Calculated properties

crystal; space group; case; method; calculated band gap [eV]
In2AlGaP3As; No. 25; at a pressure of 2 GPa; PBE+D3; 1.0
monoclinic K2TeCl6; -; -; HSEsol; 3.6